First-principles data

Crystal	Space group	System	Theory	Remark	Result
beta-Si3N4	-	substitutional P impurity at the N site, 6h Wyckoff site, 3 Si neighbours, mean distance 1.74 Å	r2SCAN with HSE06 band edges	a charge may not be stable; a further charge may be stable; the carriers may be the host's own	most positive stable charge state 2 e
4H-SiC	P63mc	substitutional Pb impurity at the C site, lattice site of multiplicity 2 and Wyckoff letter b, bonded to 4 Si, bond lengths averaging 1.88 Å	HSE06	a charge may not be stable	most positive stable charge state 3 e
ZnTe	-	substitutional As impurity at the Te site	r2SCAN+rVV10 with HSE06 band edges	this method missed its lab check	most positive stable charge state 0.00 e; q_min (lowest stable charge state) -1 e
ordered Ge0.25Si0.75	P-4m2	substitutional Co impurity at the Ge site, ordered phase of the alloy	r2SCAN with HSE06 band edges	this method missed its lab check	most positive stable charge state 1 e; q_min (lowest stable charge state) -1 e
Dy2O3	Ia-3	substitutional In impurity at the Dy site, Wyckoff 8a site, 6-fold coordinated by O, mean neighbour distance 2.28 Å	r2SCAN with HSE06 band edges	-	most positive stable charge state 0.00 e; q_min (lowest stable charge state) -2 e
alpha-GeSe	Pnma	As on Se's site	HSE06	not checked against measurements	most positive stable charge state 0.00 e; q_min (lowest stable charge state) -1 e
anatase TiO2	-	substitutional Si impurity at the O site	r2SCAN with HSE06 band edges	a charge may not be stable; a further charge may be stable	most positive stable charge state 6 e
CuAu-I Ga0.5Al0.5As	-	substitutional C impurity at the As site, ordered phase of the alloy	HSE06	not checked against measurements	most positive stable charge state 0.00 e; q_min (lowest stable charge state) -1 e
Ge	-	interstitial H	r2SCAN with HSE06 band edges	this method missed its lab check	most positive stable charge state 1 e; q_min (lowest stable charge state) -1 e
hexagonal BN	-	interstitial Cl	DD-RSH-CAM	a lower state may be missing; this method missed its lab check	most positive stable charge state 1 e; q_min (lowest stable charge state) -1 e
Ga on Te's site in free-standing monolayer 2H-MoTe2	-	-	dielectric-dependent range-separated hybrid r2SCAN	-	maximum stable charge state 1 e; q_min (stable charge states) -1 e
β-Ga2O3	C2/m	Ge on Ga's site, on the 4i site with 4 O neighbours at a mean 1.85 Å	HSE06	this method missed its lab check	most positive stable charge state 1 e; q_min (lowest stable charge state) 0.00 e
InN	-	substitutional Si impurity at the In site	HSE06	a further charge may be stable; this method missed its lab check	most positive stable charge state 1 e; q_min (lowest stable charge state) 0.00 e
monoclinic HfO2	P21/c	substitutional Re impurity at the Hf site	DD-RSH-CAM	-	most positive stable charge state 3 e; q_min (lowest stable charge state) -3 e
beta-MoSi2	P6222	substitutional Te impurity at the Si site	DD-RSH-CAM	a further charge may be stable; this method missed its lab check	most positive stable charge state 2 e; q_min (lowest stable charge state) 0.00 e
cubic SrTiO3	Pm-3m	Al on Sr's site	HSE06	this method missed its lab check	most positive stable charge state 1 e; q_min (lowest stable charge state) 0.00 e
vacant Mo site in freestanding monolayer MoSi2N4	-	-	HSE06	a further charge may be stable	maximum stable charge state 0.00 e; q_min (stable charge states) -2 e
alpha-AlF3	R-3c	interstitial Ta	r2SCAN with HSE06 band edges	a lower state may be missing	most positive stable charge state 5 e; q_min (lowest stable charge state) -2 e
alpha-SnO	P4/nmm	Y on Sn's site	HSE06	a further charge may be stable; this method missed its lab check	most positive stable charge state 1 e; q_min (lowest stable charge state) 0.00 e
ZnSe	-	substitutional N impurity at the Se site	DD-RSH-CAM	this method missed its lab check	most positive stable charge state 0.00 e; q_min (lowest stable charge state) -1 e
AlN	-	substitutional Pt impurity at the Al site	DD-RSH-CAM	-	most positive stable charge state 3 e; q_min (lowest stable charge state) -3 e
ZrO2	P42/nmc	substitutional Ga impurity at the Zr site	HSE06	not checked against measurements	most positive stable charge state 1 e; q_min (lowest stable charge state) -3 e
Pb2ZrTiO6	R3m	substitutional P impurity at the Ti site	HSE06	this method missed its lab check	most positive stable charge state 1 e; q_min (lowest stable charge state) -1 e
GaN	-	interstitial Ru	r2SCAN with HSE06 band edges	a lower state may be missing; a charge may not be stable	most positive stable charge state 3 e; q_min (lowest stable charge state) -1 e